Computed values

CuInGe2O6 (R3, rhombohedral) by r2SCAN meta-GGA => computed E_gap 0.00 eV
BaSeO3(100) surface (P21/m, monoclinic), film 8.9 angstroms in thickness by r2SCAN meta-GGA => computed E_gap 4.40 eV
trigonal K2GeF6 by HSE06@PBE => computed E_gap 8.49 eV
Cd3SeTe2(100) surface (I-4m2, tetragonal), film 9.0 angstroms in thickness by GLLB-SC => computed E_gap 2.36 eV